| crystal | space group | system | functional | remark | calculated VBM–CBM gap [eV] | measured |
|---|---|---|---|---|---|---|
| cobalt(II) tellurite | Pnma, no. 62 | - | hybrid DFT (HSE06) | not the ground state | 3.67 | - |
| alpha-zirconium(II) iodide | - | isolated sheet, 2 layers | HSE12 | - | 0.92 | bulk ZrI2 (α (β-MoTe2 type), P21/m): band gap = 0.1 eV (approximate, electrical) |
| Br$_{2}$CdO$_{2}$Pb$_{2}$ | C2/m, no. 12 | - | optB86b-vdW | - | 2.15 | - |
| AlC$_{2}$Nb$_{4}$Si | P$\bar{6}$m2, no. 187 | - | hybrid DFT (HSE06) | - | 0.00 | - |